DFT results

Crystal & Space group & Functional & Magnetic moment [Bohr magnetons per atom] \\
\hline
KTa(PO$_4$)$_2$ & #12 & r2SCAN & 0.00 \\
LiNiSn & #194 & r2SCAN & 0.00 \\
Co$_4$NaO$_5$ & Pm, no. 6 & r2SCAN+U & 0.00 \\
LiMn$_2$CuAs$_2$ & #93 & r2SCAN & 0.00 \\